ScPd2Pb (Fm-3m) by HSE06 -> density of electronic states g(E) within roughly 0.4 eV on either side of the Fermi level 0.365 states/eV per atom
orthorhombic PbO2 (Pnma, #62), Cd_{Pb}, 6.25% Cd-doped by HSE06 -> density of electronic states g(E) within roughly 0.4 eV on either side of the Fermi level 0.186 states/eV per atom
tetragonal Pd2CuIn3 (P4/mmm, #123) by r²SCAN-L -> density of electronic states g(E) within roughly 0.4 eV on either side of the Fermi level 0.299 states/eV per atom
trigonal Sr3ScTi2O9 (P-3m1, #164), F_{O} (next to 2 Ti), sublattice concentration 1/18 by HSE06 -> density of electronic states g(E) within roughly 0.4 eV on either side of the Fermi level 0.225 states/eV per atom
tetragonal Ti2NbAl9 (I4/mmm, #139), neutral V_{Ti}, 48-atom host supercell by PBEsol -> density of electronic states g(E) within roughly 0.4 eV on either side of the Fermi level 0.359 states/eV per atom
face-centered cubic Au by OFR2 (remark: doubtful) -> density of electronic states g(E) within roughly 0.4 eV on either side of the Fermi level 0.356 states/eV per atom
Ir3Si (I4/mcm), Ge substituting for Si, 25% Ge by PBEsol+SOC -> density of electronic states g(E) within roughly 0.4 eV on either side of the Fermi level 0.626 states/eV per atom
hexagonal Sr2Zn3Al (P-6m2, #187) by r2SCAN -> density of electronic states g(E) within roughly 0.4 eV on either side of the Fermi level 0.613 states/eV per atom
cubic Sc3GaN (Pm-3m, #221), neutral V_{N}, 35-atom host supercell by PBEsol -> density of electronic states g(E) within roughly 0.4 eV on either side of the Fermi level 0.552 states/eV per atom
monoclinic La6SbBi5 (C2/m, #12) by rev-vdW-DF2 -> density of electronic states g(E) within roughly 0.4 eV on either side of the Fermi level 0.198 states/eV per atom
monoclinic CoAu5InSn (Pm, #6) by PBEsol -> density of electronic states g(E) within roughly 0.4 eV on either side of the Fermi level 0.606 states/eV per atom, spin polarisation near the Fermi level -41.93 %, maximum local spin moment 1.417 Bohr magnetons
hexagonal BaFe2Al9 (P6/mmm, #191), Mn_{Fe}, sublattice concentration 1/4 by r2SCAN -> density of electronic states g(E) within roughly 0.4 eV on either side of the Fermi level 0.399 states/eV per atom, spin polarisation near the Fermi level -38.48 %, total spin magnetic moment of the cell 4.351 Bohr magnetons, maximum local spin moment 2.268 Bohr magnetons
orthorhombic Mo3VS4Te4 (Imm2, #44), neutral v_{S} (next to 2 Mo and 1 V), 24-atom host supercell by LDA -> density of electronic states g(E) within roughly 0.4 eV on either side of the Fermi level 0.289 states/eV per atom
monoclinic BaMg4In8 (C2/m, #12), neutral V_{Mg}, 26-atom host supercell by r²SCAN+SOC -> density of electronic states g(E) within roughly 0.4 eV on either side of the Fermi level 0.405 states/eV per atom
C14 Laves phase ScTc2 (P63/mmc), neutral Sc vacancy, 36-atom cell by optB88-vdW -> density of electronic states g(E) within roughly 0.4 eV on either side of the Fermi level 0.933 states/eV per atom
rhombohedral BaCu4As2 (R-3m, #166), neutral V_{As}, 28-atom host supercell by PBEsol -> density of electronic states g(E) within roughly 0.4 eV on either side of the Fermi level 0.333 states/eV per atom